First-principles data

| Crystal | Space group | Method | Formation enthalpy [eV per atom] |
|---|---|---|---|
| Ti$_2$TaVO$_8$ | No. 25 | PBEsol | -2.81 |